First-principles data

compound & symmetry & system & method & remark & result \\
\hline
reaction RhCp(CO)* → Rh(Cp)* + CO* on Rh(211) & - & - & optB88-vdW//rev-vdW-DF2 & the same calculation in rev-vdW-DF2 missed its lab check & reaction barrier measured from the adsorbed reactant 0.37 eV \\
NH3* → NH2* + H* on Mo(110) precovered with 8.9 Cl/nm² & - & simulation cell of 1.12 nm² in the surface plane & optB88-vdW//rev-vdW-DF2 & the same calculation in rev-vdW-DF2 missed its lab check on clean surfaces' barriers; the barrier may be too high, as the path starts above the reactants' lowest state & apparent activation energy relative to the gas-phase reactant 0.93 eV; ΔETS relative to the clean surface (gas-phase reference for both) 1.23 eV \\
titanium in place of an niobium atom in amorphous NbN & - & arithmetic mean over sites & PBEsol on r2SCAN geometries & not checked against measurements; a learned potential made the glass; sites were chosen for an easy hop of the host's atom & Eb(solute–V_Nb), neighbouring pair, positive for attraction -0.06 eV; barrier to jump into a neighbouring Nb vacancy 1.11 eV; vacancy-hop activation energy relative to Nb self-diffusion (migration barrier difference minus binding energy) -0.37 eV \\
reaction Ru(chd)(CO)3* → Ru(cyclo[CH2CHCHCHCHCH])(CO)3* + H* on Ru(0001) precovered with 7.5 NH per nm² & - & 1.59 nm² cell, chd: 1,3-cyclohexadiene & harmonic transition-state theory on rev-vdW-DF2 & this method missed its lab check on clean surfaces' barriers; a lower path, on which other bonds change too, may exist; may be too fast, as any rise to the separated fragments isn't counted & base-10 logarithm of the forward reaction rate constant in s⁻¹ at 200 °C -1.9; base-10 logarithm of the forward reaction rate constant in s⁻¹ at 300 °C 0.9; base-10 logarithm of the forward reaction rate constant in s⁻¹ at 400 °C 2.8; common logarithm of the reaction probability per surface collision from the gas phase at 300 °C, layer blocking not included 0.0 \\
amorphous 2:1:1 indium-gallium-zinc oxide & - & In atom (bonded to 4 O; 3.33 Å from the defect) at an O vacancy (charge +2; the missing O was bonded to 3 In and 1 Zn; nearest metals In at 2.2 Å, In at 2.6 Å, Zn at 2.7 Å, In at 2.7 Å and In at 3.3 Å) & HSE06 on r2SCAN geometries & such values missed their lab check, which had only other elements; a learned potential made the glass; includes a lasting rearrangement of the glass & C_Q(¹¹⁵In) -262 MHz \\
dititanium nitride (Ti2N) & No. 136 & vacancy-mediated migration of Ag, substituting for Ti, as a complex with a vacant Ti site & optB86b-vdW on r2SCAN geometries & not checked against measurements; the host rearranges differently round the pair and the lone vacancy & impurity–vacancy binding energy (positive if attractive) 0.84 eV \\
H-covered Si(001)-2×1, strained by −3.0% in its plane & - & reaction Si3H8(g) + H* → SiH3* + Si2H6(g) (exchange with a surface group; the molecule's Si atom gives one of its own H atoms to the leaving group, and takes the surface's) at a surface Si atom, 2.22 nm² cell & rev-vdW-DF2//r2SCAN+rVV10 & not checked against measurements & reactant adsorption energy (negative if bound) -0.40 eV; reaction energy ΔE, separated reactants → separated products -0.25 eV; reaction energy excluding product desorption (separated reactants to adsorbed products) -0.55 eV; energy cost of desorbing the gaseous product from the surface 0.30 eV \\
Si:Te (Fd-3m, [Te] = 7.7×10²⁰ cm⁻³, 1.56% of Si sites) & - & regularly spaced neutral dopants, constrained to the pristine r2SCAN cell, no SO coupling & HSE06 on r2SCAN geometries & not checked against measurements & penetration of the Fermi level into the rigid conduction band of the undoped host filled with as many electrons 0.358 eV; D(EF) for rigid bands of the pure host at matched electron density 7.6e+21 per eV per cm³ \\
the gas-phase dissociative electron attachment e⁻ + CoCl2Br → CoCl2⁻ + Br & - & - & ωB97M-V//ωB97X-D3(BJ) & not checked against measurements & thermochemical threshold at 0 K -1.55 eV \\
dried amorphous SiO2, with strained, exposed Si and 1.4 free OH per nm² & - & surface O atom (bonded to Si, and to Si of the adsorbate; 0.1 Å below the adsorbate-free surface's top heavy atom) beside the adsorbed product of the step O-H* + SiMe3(NMe2) → O-SiMe3* + HNMe2, coverage 0.69 per nm² & r2SCAN ΔSCF on r2SCAN+rVV10 geometries & its lab check passed, but had no case like this; one small patch, and a learned potential made the glass; the surface is metastable, as it has a lower form; the product may have lower forms & oxygen 1s ionisation energy referred to the adsorbate-free surface's vacuum level after calibration against a single measured line 537.38 eV; O 1s binding energy shift relative to the substrate peak -0.78 eV; initial-state contribution to the substrate-referenced oxygen 1s binding-energy shift -0.76 eV; core-hole screening contribution to the O 1s BE shift relative to the substrate signal -0.02 eV \\
amorphous Al2O3 with 7.2 OH per nm² & - & reaction O-[C3H7Cl2Si]* + MoO2Cl2 → O-MoOCl2(O[C3H7Cl2Si])* at a full inhibitor layer of trichloro(propyl)silane (bound by Si(nPr)Cl3 + H* → SiC3H7Cl2* + HCl; 2.7 per nm²), 1.11 nm² cell & ωB97M-V//r2SCAN+rVV10 & not checked against measurements; one patch of a glass that a learned potential made; the slab has a lower form & ΔE, separated reactants → adsorbed products -0.99 eV \\
gaseous LaFCl2⁺ & - & doublet, cation of: dichlorofluorolanthanum & ωB97X-D3(BJ) & - & Hirshfeld partial charge on lanthanum 1.33 e; Hirshfeld partial charge on fluorine -0.31 e; Hirshfeld charge q(Cl) per atom -0.01 e; Hirshfeld atomic spin population of lanthanum 0.01; Hirshfeld atomic spin population of fluorine 0.00; unpaired spin population on each chlorine from Hirshfeld analysis 0.50 \\
otherwise H-covered 4H-SiC(000-1) & - & reaction C2H2(g) → C2H2* (addition to dangling bonds; one C atom bonds to each site) at two neighbouring top atoms (bare C and bare C), 0.98 nm² cell & transition-state theory on HSE06-D3(BJ)//r2SCAN+rVV10 & r2SCAN+rVV10 missed its lab check on barriers; a spin crossing wasn't calculated; its electronic state is in doubt & log10 of the number of barrier crossings per second per free site from the gas at 1 Torr, 1100 °C 4.0; log10 of the number of barrier crossings per second per free site from the gas at 1 Torr, 1350 °C 4.0; log10 of the number of barrier crossings per second per free site from the gas at 1 Torr, 1600 °C 4.1 \\
the aqueous conversion of [RuF(OH)2(H2O)3]⁺ (octahedral, triplet) to [RuF(OH)2(H2O)3]⁺ (octahedral, singlet) & - & - & LC-ωPBE-D3(BJ)/SMD//B3LYP-D4 with no outer waters & not checked against measurements & standard Gibbs free energy change at 25 °C 26.0 kJ mol⁻¹ \\
pristine (100) surface of TiN & - & (2,4-dimethylpentadienyl)(ethylcyclopentadienyl)ruthenium adsorbed on a full inhibitor layer of trimethoxy(propyl)silane (bound by Si(nPr)(OMe)3 → SiC5H13O2* + CH3O*; 1.7 per nm²), lateral cell area: 1.78 nm² & optB88-vdW//r2SCAN+rVV10 & not checked against measurements; its electronic state is in doubt & E_ads of the molecule (negative = bound) -0.81 eV \\
free-standing brookite TiO2 nanosheet with (001) faces and 6 cation layers & - & orientation given for a 9.2 × 5.4 × 5.1 Å bulk cell, each surface with 2 NH in place of 2 O per 50 Å² & r2SCAN+rVV10 & not checked against measurements & vertical distance from cation layer 1 to cation layer 2, counted from the surface and averaged over the upper and lower faces 2.429 Å; vertical distance from cation layer 2 to cation layer 3, counted from the surface and averaged over the upper and lower faces 2.580 Å; vertical distance from cation layer 3 to cation layer 4, counted from the surface and averaged over the upper and lower faces 2.548 Å \\
a-Si3N4 surface bearing 4.3 NH2 groups and 4.3 NH groups per nm² & - & tricarbonyl(trimethylenemethane)ruthenium adsorbed on a full inhibitor layer of 2,2,6,6-tetramethyl-3,5-heptanedione (enol) (bound by Hthd + NH2* → C11H19O2* + NH3; 1.7 per nm²), less one molecule per cell,, 1.16 nm² supercell, gas pressure 10 Pa & transition-state theory on optB88-vdW//r2SCAN+rVV10 & not checked against measurements; one patch of a glass that a learned potential made; the reference layer relaxed to a lower form; the slab has a lower form; with estimated vibrations & common logarithm of the fraction of sites occupied by the intact molecule at equilibrium at 250 °C, disregarding reactions -5.3 \\
freestanding HfO2 membrane with (100) faces and 6 cation layers, derived from the antipolar orthorhombic Pbca polymorph & - & indexed with a = 10.0 Å, b = 5.2 Å, c = 5.0 Å, 1 × (O → 2 F) per 26 Å² surface cell on each side & r2SCAN+rVV10 & not checked against measurements; the k-mesh can miss a band edge & E_vac − E_CBM(bulk) averaged over both faces 4.29 eV \\
amorphous WO3 with 4.1 OH per nm² (a model of tungsten's native oxide) versus amorphous HfO2 with 6.7 OH per nm² & - & initial uptake of tetrakis(tert-butoxo)hafnium with no inhibitor, precursor at 10 Pa & transition-state theory on HSE06-D3(BJ)//r2SCAN+rVV10 (no better than guessing on published processes) & r2SCAN+rVV10 missed its lab check on sticking probabilities; first steps on ideal surfaces, not a film's selectivity; one patch of a glass that a learned potential made; this approach missed its lab check on selectivity; uptake on oxidised W may be too high & decimal log of the ratio of uptake rates on oxidized W and on HfO2 at 150 °C 0.0; decimal log of the ratio of uptake rates on oxidized W and on HfO2 at 250 °C 0.0; decimal log of the ratio of uptake rates on oxidized W and on HfO2 at 350 °C 0.0 \\
InGaZnO4 (amorphous) & - & O atom (bonded to 4 Zn; 2.61 Å from the defect) at an O vacancy holding one H (charge +1; as H on metal; the missing O was bonded to 1 In, 1 Ga and 2 Zn; nearest metals Ga at 2.0 Å, Zn at 2.2 Å, Zn at 2.4 Å, In at 3.0 Å and Ga at 3.1 Å) & HSE06 on r2SCAN geometries & such values missed their lab check; a learned potential made the glass; the sign means little, as η is near 1 & ¹⁷O quadrupolar coupling constant C_Q 1.67 MHz \\
interstitial O atom in a TaN(001)/amorphous Al2O3/TaN(001) structure with 4.8 O/nm² added & - & in the electrode, 3.3 Å from interface 1, 8.0×10¹³ cm⁻² & hybrid DFT (HSE06) & one site in one model; only its sign was checked against measurements & ΔΦB,n (> 0 when the effective work function increases) -0.01 eV \\
amorphous 10:1:1 indium-gallium-zinc oxide & - & In atom (bonded to 6 O at 2.11 to 2.30 Å) (the lower in coupling of 2 such), sample 3, generated by quenching, no defect introduced & DFT (r2SCAN) & such values missed their lab check, which had only other elements; a learned potential made the glass & C_Q(¹¹⁵In) 112 MHz; quadrupolar asymmetry 0.04 \\
otherwise H-terminated Ge(001)-(2×1) & - & reaction B2H6(g) → BH3* + BH3(g) (dissociative adsorption; one BH3 stays on the Ge atom) at the two atoms of one dimer (bare Ge and bare Si), 2.56 nm² slab cell & r2SCAN+rVV10 & - & B-Ge bond length of the newly formed bond in the product 2.11 Å \\
an adlayer of cod on Al-terminated θ-CuAl2(001) & - & 1.46 nm² cell, cod: 1,5-cyclooctadiene & optB88-vdW//rev-vdW-DF2 & not checked against measurements; the surface itself rearranges; a forced packing, past saturation & average adsorption energy per adsorbate at a coverage of 4.1 nm⁻² (negative if bound) -0.57 eV; average adsorption energy per adsorbate at a coverage of 4.8 nm⁻² (negative if bound) 0.63 eV \\
gaseous Al(NEt2)2 & - & name: bis(diethylamido)aluminium & ωB97M-V without VV10//ωB97X-D3(BJ) & - & dipole moment 0.46 D \\
nitrogen incorporated in place of oxygen in an amorphous oxide of In, Ga and Zn in the atomic ratio 1:4:1 & - & O site, originally CN = 3 with r(O–Ga) = 1.80, 1.81, 2.03 Å & HSE06 (relaxed in HSE06) & a learned potential made the glass; not checked against measurements, and a related check on crystals missed; the RPA puts such levels lower in energy; one site in one model; includes a lasting rearrangement of the glass & transition level ε(+/−) measured down from the CBM 0.65 eV \\
cubic yttrium(III) oxide & - & Si at the Y position, at the 24d position, 6 × O at ⟨d⟩ = 2.28 Å, dopant-favourable limit of the growth conditions (Δμ_Si = 0 eV, Δμ_Y = -2.27 eV, zero = pure element) & r2SCAN with HSE06 band edges & not checked against measurements & formation energy at the VBM for charge state +1 -1.57 eV; defect formation energy with EF halfway between the VBM and CBM 1.26 eV \\
Ga + Hf system (two neutral atoms in free space) & - & lowest-energy state found, with respect to the isolated atoms & scalar-relativistic PBE0 & not checked against measurements; lacks spin-orbit coupling, which matters here & V(r = 1.6 Å) 12.00 eV; V(r = 1.8 Å) 4.649 eV; V(r = 2 Å) 1.159 eV; V(r = 2.2 Å) -0.676 eV; V(r = 2.4 Å) -1.532 eV \\
B2 ruthenium monoaluminide & No. 221 & Mn at the Al position & DFT (PBEsol) & not checked against measurements & trace of the relaxation volume tensor -1.2 Å³; on-site magnetic moment of the solute 2.4 μB; total magnetization change on defect formation 2.3 μB; rate of change of formation energy with (001) in-plane biaxial tensile strain 18 meV/%; slope of defect formation energy vs. axial tensile strain, uniaxial stress in the [100] direction 6 meV/% \\
amorphous 1:3:2 indium-gallium-zinc oxide & - & O atom (bonded to 1 In, 1 Ga and 1 Zn at 1.86 to 2.07 Å), sample 3, generated by quenching, no defect introduced & DFT (r2SCAN) & such values missed their lab check; a learned potential made the glass & ¹⁷O quadrupolar coupling constant C_Q 5.97 MHz; quadrupolar asymmetry 0.04 \\
O vacancy with added N near the amorphous SiO2/amorphous InGaZnO4 interface (model 2) & - & depth in a-InGaZnO4 = 0.5 Å, relative to interface 2 & HISS & one site in one model; includes a wider rearrangement of the stack; the same calculation in HSE06 missed its lab check & (+2/-1) charge transition level above the a-InGaZnO4 VBM 2.06 eV \\
gas-phase EI fragmentation CuCl(C2H4) + e⁻ → [Cu(C2H4)]⁺ + Cl + 2e⁻ & - & - & CCSD(T)//ωB97X-D3(BJ) & not checked against measurements & thermochemical threshold at 0 K 11.12 eV \\